{"compound": "As–Y pair (neutral atoms, isolated)", "system": "lowest electronic state found, spin-unrestricted", "method": "scalar-relativistic CCSD(T)", "remark": "unlike r2SCAN's", "net number of unpaired spins (1.3 Å apart)": 0.00}
{"compound": "the aqueous reaction H2O + GeH(GeH3)3 → GeH4 + GeH(OH)(GeH3)2", "system": "undissociated molecules at 1 mol/L in pure water, no explicit solvent", "method": "PBE0-D3(BJ)/SMD//B3LYP-D4", "remark": "checked against only a few measurements", "Gibbs energy of reaction at 25 °C [kJ/mol]": 26.7}
{"compound": "hydroxylated monoclinic HfO2(-111), with 2.3 terminal OH and 2.3 bridging OH per nm²", "system": "F atom (bonded to Hf of the surface; accepting an H bond from O) of reacted HF (split into F (on Hf) and H (on O)), coverage 0.76 per nm²", "method": "r2SCAN ΔSCF on r2SCAN+rVV10 geometries", "remark": "its lab check passed, but had no case like this; other products may be lower", "core-level F 1s binding energy (from the vacuum level of the adsorbate-free surface, calibrated to one measured line) [eV]": 689.46}
{"compound": "perovskite modification of SrTiO₃", "system": "(110) film clamped to the lattice of SrIrO3, space group Cc, pseudocubic axes a ≤ b, single domain at 0 K and fixed strain", "method": "DFT-PBEsol", "remark": "the same calculation in r2SCAN+rVV10 missed its lab check; seems to include a switch that may be irreversible; the cell is polar, so this may be a frozen ferroelectric's response; r2SCAN+rVV10 missed a lab check of how strain shifts anatase's soft mode; omits the quantum motion that keeps real SrTiO3 non-polar", "polarization induced by 1 MV/cm (normal to the film, in the softer sense) [μC/cm²]": 40.46, "energy density stored at 1 MV/cm (normal to the film, in the softer sense) [J/cm³]": 5.31}
{"compound": "CaNi2P2", "space_group": "I4/mmm", "system": "r2SCAN structure", "method": "r2SCAN + Boltzmann transport with a constant relaxation time", "remark": "this method missed its lab check on Hall coefficients for a constant mean free path", "ordinary weak-field Hall coefficient at 295 K (negative if electron-like) (field along a) [×10⁻¹⁰ m³/C]": -0.489, "ordinary weak-field Hall coefficient at 295 K (negative if electron-like) (field along c) [×10⁻¹⁰ m³/C]": 0.396, "ordinary weak-field Hall coefficient at 295 K (negative if electron-like) (averaged over directions) [×10⁻¹⁰ m³/C]": -0.194}
{"compound": "Cl substituting for Al at the Σ3 (112)[11̄0] symmetric tilt grain boundary in IrAl with the CsCl structure", "system": "substituting on the most compressed Al site, one solute atom per 0.88 nm²", "method": "DFT (r2SCAN)", "remark": "not checked against measurements", "segregation energy from a substitutional site in bulk IrAl (negative if bound) [eV]": -0.23}
{"compound": "the reaction Ru(C2H5)Cl3* → Ru(C2H4)Cl3* + H* on Al-terminated RuAl(100)", "method": "optB88-vdW//rev-vdW-DF2", "remark": "the same calculation in rev-vdW-DF2 missed its lab check", "activation barrier from the adsorbed reactant [eV]": 1.53}
{"compound": "a rearranged form of hydroxylated hexagonal La2O3(0001), with OH, after adsorbing 6.7 HF per nm²", "system": "1.20 nm² cell", "method": "r2SCAN+rVV10", "remark": "a rebuilt layer, which a real surface needn't reach; from a provisional projection", "mean ICOHP of the intact back bonds to La before the modification (surface O bonded to 1 H of the added atoms) [eV]": -3.19, "mean ICOHP of the intact back bonds to La after the modification (surface O bonded to 1 H of the added atoms) [eV]": -2.03}
{"compound": "diamond cubic Si", "space_group": "Fd-3m", "system": "Fe on Si's site, charge 0, spin 2, about Cs symmetry, nucleus: Fe with 4 Si at 2.39 to 2.44 Å, part of the defect and with the most spin", "method": "PBEsol on HSE06 geometries", "remark": "not a gapped ground state in this method", "net spin on the atom (in its Voronoi cell) [electrons]": 3.101}
{"compound": "reaction Ti(CH3CH(CH3)O)2(NH2)* + H* → Ti(CH3CH(CH3)O)(NH2)* + CH3CH(CH3)OH* on N/Ti-terminated TiN(100)", "method": "r2SCAN+rVV10//rev-vdW-DF2", "remark": "this method puts whole depositions too far uphill", "reaction energy (each species adsorbed separately) [eV]": 1.37}
{"compound": "the gas-phase abstraction Ti(N(CH3)2)4 + OH → Ti(CH3NCH2)(N(CH3)2)3 + H2O", "method": "ωB97X-D3(BJ)", "C-H distance (reacting bond in the first reactant) [Å]": 1.11, "C-H Mayer bond order (reacting bond in the first reactant)": 0.94, "Hirshfeld charge on the Ti in the first reactant [e]": 0.51, "Hirshfeld charge on the C at the reaction site in the first reactant [e]": -0.06}
{"compound": "amorphous phase of InGaZnO₄ (270 K/ps quench)", "system": "In atom (bonded to 5 O; to 6 O without the defect; 2.53 Å from the defect) at an O vacancy holding two H (charge 0; as two H on metals; the missing O was bonded to 2 In and 2 Ga; nearest metals Ga at 1.8 Å, In at 2.1 Å, Ga at 2.4 Å, In at 2.5 Å and In at 3.6 Å)", "method": "HSE06 on r2SCAN geometries", "remark": "such values missed their lab check, which had only other elements; a learned potential made the glass", "quadrupole coupling C_Q of ¹¹⁵In [MHz]": -176}
{"compound": "Ti₂CN", "space_group": "I4₁/amd, tetragonal", "system": "W_Ti defect, an ordered alloy", "method": "PBEsol on r2SCAN geometries", "remark": "not checked against measurements", "solution energy (against bulk W and bulk Ti) [eV]": 2.31}
{"compound": "a shorted capacitor of wurtzite GaN (0001) between Cu(111) electrodes", "system": "8 cation planes thick, fcc Cu strained to fit the film, abrupt single-domain model, at the interface that the polarization points toward", "method": "r2SCAN+rVV10", "remark": "not checked against measurements", "areal density of contacts from the film's Ga to the electrode's Cu [per nm²]": 31.0, "shortest length of contacts from the film's Ga to the electrode's Cu [Å]": 2.45, "mean length of contacts from the film's Ga to the electrode's Cu [Å]": 2.68}
{"compound": "gas-phase dissociative ionization e⁻ + GeH(OMe)2 → GeH(OMe) + OCH3⁺ (rearranged) + 2 e⁻", "method": "r2SCAN-D4//ωB97X-D3(BJ)", "remark": "not checked against measurements", "thermochemical threshold energy at 0 K [eV]": 9.60}
{"compound": "reaction Rh(O₂CH)₃(g) + e⁻ → Rh(O₂CH)₂⁻(g) + O₂CH(g)", "method": "r2SCAN-D4//ωB97X-D3(BJ)", "remark": "not checked against measurements", "thermochemical threshold energy at 0 K [eV]": 1.27}